Calculated properties

With r2SCAN+U, we obtain for CaPbV₂O₈ (Pnnm) a ΔEf of -2.3 eV atom⁻¹.
With r2SCAN+rVV10, we obtain for Lu₂SeS₂ (Fddd) a ΔEf of -2.3 eV atom⁻¹.